Computed values

Calculations on Pb substituting for Ga in LaGa3 in P63/mmc (1 in 18) with r2SCAN+SOC yield a substitution energy of 0.67 eV.

With GGA-PBEsol, we obtain for the P_S defect (4-fold site) in Rh3S8 in R-3 (1 of 24 replaced) a substitution energy of -1.00 eV.

With r2SCAN meta-GGA, we obtain for the W_Mo defect in Mo3Zn in Pm-3n (1 of 24 replaced) a substitution energy of 0.22 eV.

Calculations on the Br_I defect in Sr2OI2 in Ibam (1 of 12 replaced) with HSE06 hybrid DFT yield a substitution energy of -0.52 eV.

With r2SCAN+D3(BJ), we obtain for the Ge_Ga defect (site 6 of 6) in Ga6AlP2As5 in Cm (1 of 12 replaced) (remark: doubtful) a substitution energy of 1.75 eV.

Calculations on the Ga_Al defect (next to 11 Mo and 1 Nb) in NbMo11Al4 in Amm2 (1 of 8 replaced) with r2SCAN meta-GGA yield a substitution energy of 0.23 eV.

Calculations on Bi substituting for Te in Hf3S3Se2Te in P3m1 (1 in 4) with rVV10 yield a substitution energy of 1.28 eV.

Calculations on B substituting for C (site 1 of 2) in GeSiC in Cm (1 in 12) with rev-vdW-DF2 (remark: doubtful: it includes the strain energy of another functional's geometry) yield a substitution energy of -1.33 eV.